* m-hafnium dioxide, vacancy–Ti complex ($\mathrm{V_{O}}$–$\mathrm{Ti_{Hf}}$), O sublattice position coordinated by 3 Hf atoms, mean separation 2.08 Å, total spin magnetization 2 μB (charge state 0), 1 μB (charge state -1), metastable state of the -1 defect: hybrid DFT (HSE06) (remark: such energies were too low in their lab check) E$_{em}$^vert (e⁻ capture, initial q = 0) 0.28 eV, vertical absorption energy for exciting an electron from the defect at charge -1 to the conduction band 2.24 eV
* beta-gallia, vacancy–Zr complex ($\mathrm{V_{Ga}}$–$\mathrm{Zr_{Ga}}$), on two Ga sites with 4 and 6 O neighbours (mean bond lengths 1.84 and 2.00 Å, respectively), total moment 1 μB at q = -1 and 0 μB at q = -2, metastable geometry at q = -1 and -2: DFT (r2SCAN) (remark: one charge is never the lowest (negative U); such energies were too low in their lab check) E$_{em}$^vert (e⁻ capture, initial q = -1) 0.63 eV, vertical absorption energy for exciting an electron from the defect at charge -2 to the conduction band 2.60 eV
* hafnium zirconate in Pc, No. 7, C-on-O substitution ($\mathrm{C_{O}}$), O site, 2 Hf + 2 Zr neighbours at a mean 2.19 Å, net moment 0 μB at charge +4 and 1 μB at charge +3, metastable form at charge +4: DFT (r2SCAN) (remark: it has rearranged away from the named sites; such energies were too low in their lab check) E$_{em}$^vert (e⁻ capture, initial q = +4) 1.47 eV, vertical absorption energy for exciting an electron from the defect at charge +3 to the conduction band 4.14 eV
* 4H-carborundum, Zn-on-Si substitution ($\mathrm{Zn_{Si}}$), Si h site, spin polarization 2 μB at q=0, 1 μB at q=-1, metastable at q=0 and q=-1: hybrid DFT (HSE06) (remark: the spin is unsure; such energies were too low in their lab check) E$_{em}$^vert (e⁻ capture, initial q = 0) 2.13 eV, vertical absorption energy for exciting an electron from the defect at charge -1 to the conduction band 2.72 eV, vertical optical emission energy, defect to valence band, charge -1 before capture 0.42 eV, vertical photoionization energy for hole emission from charge state 0 1.01 eV
* monoclinic zirconium oxide, Mn-on-Zr substitution ($\mathrm{Mn_{Zr}}$), spin-polarized, total moment 4 μB at charge state -1 and 5 μB at charge state -2: DD-r²SCAN (remark: such values missed their lab check) E$_{em}$^vert (e⁻ capture, initial q = -1) 1.34 eV, vertical absorption energy for exciting an electron from the defect at charge -2 to the conduction band 4.43 eV
* 2H-aluminium nitride, Sr-on-Al substitution ($\mathrm{Sr_{Al}}$), spin-polarized, total moment 2 μB at charge state +1 and 1 μB at charge state 0: DFT (r2SCAN) (remark: such energies were too low in their lab check) E$_{em}$^vert (e⁻ capture, initial q = +1) 4.16 eV, vertical photoionization energy for hole emission from charge state +1 0.74 eV